| Formula | Space group | Case | Method | Remark | Surface energy [J/m2] |
|---|---|---|---|---|---|
| beta-Nb2C(11-20) surface | - | 10.8 Å thin film | r²SCAN | - | 3.36 |
| ScZrRh2(110) surface | Fm-3m | 9.1 Å thin film | PBEsol | - | 1.61 |
| V3Mo2(11-20) surface | R-3m | 4.2 Å thin film | PBEsol | - | 2.97 |
| TiRh5Zn2(100) surface | I4/mmm | 5.9 Å thin film | r²SCAN | - | 2.28 |
| RhPt2Sn4(10-11) surface | R-3m | 10.9 Å thin film | mBEEF | doubtful: it includes the strain energy of another functional's geometry | 0.90 |
| HfCoAl2(001) surface | Cmcm | 13.2 Å thin film | HSE06 | doubtful: it includes the strain energy of another functional's geometry | 2.19 |
| ordered Cd0.2Zn0.8Te(010) surface | Cm | 6.5 Å thin film | HSE06 | - | 0.28 |
| LaCoGeN(100) surface | P4/nmm | 7.6 Å thin film | r2SCAN+rVV10 | - | 1.78 |
| La2ZnSi(010) surface | P21/m | 6.2 Å thin film | vdW-DF3-opt1 | doubtful: it includes the strain energy of another functional's geometry | 1.12 |
| ScAg2Zn | Cmcm | (001) surface, 6.9 Å film | PET-OMat-S (machine-learned potential) | - | 0.99 |
| ScV2 | I4/mmm | (110) surface, 6.7 Å film | SevenNet-l3i5 (machine-learned potential) | - | 1.58 |
| Fe9Ge | C2/m | (010) surface, 7.9 Å film | r²SCAN | - | 2.30 |
| avogadrite (KBF4) | Pnma | (001) slab, 10.5 Å thin film | r²SCAN | - | 0.18 |
| Mo4Rh5Zn | P4/mmm | (110) surface, 3.9 Å film | WC | doubtful: it includes the strain energy of another functional's geometry | 2.94 |
| Heusler ZrCo2Al(110) surface | - | 8.5 Å thin film | HSE12s | doubtful: it includes the strain energy of another functional's geometry | 2.11 |
| BaPt2Al2(100) surface | P4/nmm | 11.1 Å thin film | rev-vdW-DF2 | doubtful: it includes the strain energy of another functional's geometry | 1.00 |
| Ta2Nb7(010) surface | C2/m | 4.6 Å thin film | PET-OMAD-S (machine-learned potential) | - | 2.24 |
| Rb4Au2O(010) surface | C2/m | 4.3 Å thin film | PBEsol | - | 0.15 |
| LiZnPO4(100) surface | I-4 | 11.8 Å thin film | vdW-DF3-opt1 | doubtful: it includes the strain energy of another functional's geometry | 0.78 |
| Hf6ZrTi2 | P6/mmm | (10-10) surface, 8.4 Å film | HSEsol | doubtful: it includes the strain energy of another functional's geometry | 2.25 |
| Nb4Mo(110) surface | I4/m | 10.3 Å thin film | SevenNet-l3i5 (machine-learned potential) | - | 2.25 |
| Pb3SnS4(010) surface | P21/m | 6.2 Å thin film | r2SCAN+rVV10 | - | 0.59 |
| TlCuTiTe3(010) surface | P21/m | 5.8 Å thin film | HSE06 | doubtful: it includes the strain energy of another functional's geometry | 0.39 |
| NbV2C(010) surface | Cmcm | 4.4 Å thin film | r²SCAN | - | 2.98 |
| MgZnO2 | P4/nmm | (100) surface, 9.0 Å film | rigid-ion Morse (force field) | - | 1.97 |
| tetragonal BaO2(100) surface | - | 9.4 Å thin film | LDA | - | 1.39 |
| Cr2GaC(11-20) surface | R3m | 4.2 Å thin film | r²SCAN | doubtful: it includes the strain energy of another functional's geometry | 2.26 |
| Ta4Nb2C5(110) surface | C2/m | 13.5 Å thin film | r²SCAN | - | 2.96 |
| Eu2PI(11-20) surface | R-3m | 4.3 Å thin film | PBEsol | - | 0.71 |
| LaBiO2Se(010) surface | P21/m | 8.1 Å thin film | PBEsol | - | 0.59 |
| CaLa2Zn(110) surface | P4mm | 5.2 Å thin film | rev-vdW-DF2 | doubtful: it includes the strain energy of another functional's geometry | 0.77 |
| MoCo3 | Pmmn | (100) surface, 6.0 Å film | PBEsol | - | 2.95 |